{"compound": "4H-SiC(0001) with one Si–OH bond at every outermost Si atom", "system": "band of the O-H stretch of hydrogen-bonded OH bonded to Si (the 3rd highest in wavenumber of 3 such; one mode per cell) at the reacting site after the step O-H* + Hf(NMe2)4 → O-Hf(NMe2)3* + HNMe2, lateral cell size 1.0 nm²", "method": "r²SCAN+rVV10", "remark": "an idealized termination; the product may have lower forms", "average bond length for the stretching mode [angstrom]": 1.038, "Cartesian force constant of the bonded pair projected onto the bond axis [eV/Å²]": 21.0, "dHB(H···N) [angstrom]": 1.62}